PET-OMat-S (machine-learned potential) run on cubic ordered Al₀.₈₇₅Ga₀.₁₂₅ (Fm3̄m) finished: mixing energy relative to Al and Ga in the Fm3̄m structure = 10.17 meV/atom
rSCAN run on AlGa (P4/mmm) (remark: doubtful: it includes the strain energy of another functional's geometry) finished: mixing energy relative to Al and Ga in the Fm3̄m structure = 38.64 meV/atom